HSE06 on r2SCAN geometries gives an In atom (neighbours O at 2.06, 2.12, 2.18 and 2.27 Å; nearest metal Zn at 2.75 Å; 2.03 Å from the defect) with the most spin in its sphere at an O vacancy holding one H (charge 0; as H on metal; the missing O was bonded to 2 In and 2 Zn; nearest metals Zn at 1.9 Å, In at 2.0 Å, In at 2.0 Å, Zn at 2.3 Å and Zn at 3.1 Å) in amorphous mixed oxide of indium, gallium and zinc in the atomic proportions 5:1:6 (remark: not checked against measurements; a learned potential made the glass; it may ionize in a larger cell; this method's Ga and In couplings were 30 to 70% too small in two measured radicals; the isotropic part lacks core polarization; this form is never the stable one in HSE06) an isotropic hyperfine constant A_iso of ¹¹⁵In of 2641 MHz, a ¹¹⁵In A-tensor principal value (smallest by absolute value) of 2565 MHz, a ¹¹⁵In hyperfine interaction along the principal axis of second-strongest coupling of 2571 MHz and a largest-magnitude principal value of the ¹¹⁵In hyperfine tensor of 2787 MHz.